First-principles data

[Boltzmann equation in PET-MAD, on a structure that the potential relaxed and DFT didn't] CdZnNI (Pbca), temperature: 300: average κ_L at 300 K (MLIP, BTE) = 1.17 W/(m·K), largest principal value of the lattice thermal conductivity tensor at 300 K (machine learning interatomic potential, phonon BTE) = 2.05 W/(m·K), lowest directional lattice thermal conductivity at 300 K from the Boltzmann transport equation with a machine-learning interatomic potential = 0.71 W/(m·K), κ_ph anisotropy ratio (max/min, 300 K, MLFF + BTE) = 2.89, Tr(κ_L)/3 of the isotope-pure crystal at 300 K from the phonon Boltzmann equation with an ML interatomic potential = 1.24 W/(m·K), average phonon linewidth as a percentage of frequency at 300 K from a BTE calculation with a machine learning potential (MLP) = 4.95 %
[r2SCAN meta-GGA] nitrogen oxide trifluoride (Pa-3): theoretical E_g (direct) = 6.03 eV
[r²SCAN+U] CrTaO4 (P-421m): cell volume per atom = 10.9 A^3/atom
[linear response in r²SCAN] La2Rh5PdB4 (Pmmm), spin-orbit: if heavy: electron-phonon coupling parameter λ_el-ph = 0.59
[HSE06 hybrid DFT] lithium metaaluminate (Ia-3d): theoretical E_g (direct) = 6.08 eV
[Boltzmann equation in r²SCAN] BaLa2Mn4As4O2 (I4/mmm), temperature: 300: mean relative phonon linewidth at 300 K (r2SCAN) = 1.1 %, off-diagonal fraction κ_OD/κ_L at 300 K (BTE, r2SCAN) = 2.15 %
[r²SCAN+DMFT at 600 K with no U on the anions, paramagnetic, at long wavelengths] Nb6V3O11 (Cm): n(ω→0) from DMFT = 3.33
[r2SCAN meta-GGA] cubic yttrium oxide fluoride (F-43m), (111) surface plane (remark: may be polar): specific surface energy = 1.22 J/m^2